{"formula": "ReMoSe4", "sg": "Cmm2, orthorhombic", "xc": "r²SCAN", "calculated VBM–CBM gap [eV]": 0.00}
{"formula": "Na3PSe4", "sg": "Pmn21", "xc": "HSE06", "calculated VBM–CBM gap [eV]": 2.95}
{"formula": "C7H12Cl6N6O6", "sg": "C2, monoclinic", "case": "at p = 2 GPa", "xc": "HSE06+D3(BJ)", "calculated VBM–CBM gap [eV]": 5.41}
{"formula": "Li2HgBr4", "sg": "I-4, tetragonal", "xc": "HISS", "calculated VBM–CBM gap [eV]": 4.20}
{"formula": "In4Ga2Sb3As3", "sg": "P-4m2, tetragonal", "xc": "HSE06", "calculated VBM–CBM gap [eV]": 0.16}
{"formula": "C6H22Br4N2Sn", "sg": "P-1, triclinic", "xc": "EV93", "calculated VBM–CBM gap [eV]": 4.30}
{"formula": "InB2N3", "sg": "P63/m", "case": "at 3 GPa", "xc": "B1WC", "calculated VBM–CBM gap [eV]": 2.71}
{"formula": "CrRuIr2", "sg": "P4/mmm, tetragonal", "case": "with the lattice vectors of NbRuIr2", "xc": "SCAN", "remark": "doubtful", "calculated VBM–CBM gap [eV]": 0.00}
{"formula": "W2Mo2CrC5", "sg": "Pm, monoclinic", "case": "Amm2 configuration, 25% heteroatomic pairs", "xc": "PBEsol+DMFT", "calculated VBM–CBM gap [eV]": 0.00}
{"formula": "LaZnAl", "sg": "P63mc, hexagonal", "case": "with the lattice vectors of LaZnIn", "xc": "PBEsol", "calculated VBM–CBM gap [eV]": 0.00}
{"formula": "Hg2PoTe", "sg": "P4/mmm", "xc": "HSE06", "calculated VBM–CBM gap [eV]": 0.00}
{"formula": "Ag2SnSbSe4", "sg": "P2/m, monoclinic", "case": "(001)-plane biaxial strain: -3.6%, cell clamped out of plane", "xc": "v2-sregTM", "calculated VBM–CBM gap [eV]": 0.00}